First-principles data

Cd3Dy in I4/mmm by SevenNet-l3i5 (machine-learned potential) (remark: doubtful) => E_f -0.3 eV/atom
Se3TeTiV in Cm by r2SCAN+D3(BJ) => average distance from the Ti site to its 6 nearest neighbors 2.603 angstrom
Hf4Ru3Zn in P4/mmm, at 4 gigapascals by DFT-HSE06 => calculated energy gap 0.0 eV
AlBN2 in Pmm2, at 2 gigapascals by r2SCAN+rVV10 => volume 10 Å3/atom
Al3GaLa2Rh4 in P-4m2 by AM05 => mean density of states in a window of roughly ±0.2 eV centred on E_F 0.547 states/eV per atom
LiPt2Zr in P4/mmm, with the lattice vectors of LiNbPt2 by WC => mean density of states in a window of roughly ±0.2 eV centred on E_F 0.632 states/eV per atom
Ba2LaO6Ta in P21/c by DFT-r2SCAN => directionally averaged hole effective mass (harmonic mean) 1.708 m0
NbO4V in C2/c by DFT-r2SCAN => volume 10 Å3/atom